DFT results

Formula; Symmetry; Functional; c11 [GPa]; c12 [GPa]; c13 [GPa]; c33 [GPa]; c44 [GPa]
F6Hg2Nb; P-31m, no. 162; SevenNet-0 (machine-learned potential); 22.86; 15.09; 10.85; 63.72; 3.45
RhS2Te; R-3m, no. 166; SevenNet-l3i5 (machine-learned potential); 94.09; 65.52; 78.74; 269.5; -4.19